Computed values

compound & space group & system & theory & lowest optical phonon at the zone centre (negative if imaginary) [cm⁻¹] \\
\hline
Gd$_2$O$_3$ & P$\bar{3}$m1 & on the lattice of Y2O3 & PET-OMat-S (machine-learned potential) & 103.4 \\